{"compound": "MoO2", "space_group": "P2_1, #4", "method": "r²SCAN", "formation energy from the elements [eV per atom]": -2.09, "measured": "MoO2 (P21/c): formation enthalpy -139.5 kcal/mol (298 K)"}